First-principles data

ordered Zr₀.₅Ti₀.₅N (112̄0) (R3̄m), 6.3 Å thick layer | PBE | work function 3.04 eV